DFT results

[r²SCAN] orthorhombic Ru3RhAl4 (Cmmm): density = 8.060 g/cc, mean nearest-neighbour distance = 2.577 Å, lattice parameter a = 5.968 Å, cell length b = 11.93 Å, c lattice constant = 2.975 Å, ⟨d⟩ from the Rh site to its 8 NNs = 2.598 Å